DFT results

crystal; symmetry; functional; hot-electron lifetime at 2 eV (G0W0) [fs]; mean free path for inelastic scattering of 2 eV electrons at the G0W0 level [nm]; mean free path for inelastic scattering of 5 eV electrons at the G0W0 level [nm]; G0W0 hole lifetime at 2 eV [fs]; inelastic mean free path (IMFP) of 2 eV holes from G₀W₀ [nm]
BeHfSi; P63/mmc; G₀W₀@r2SCAN; 21.2; 14.8; 1.9; 18.4; 8.3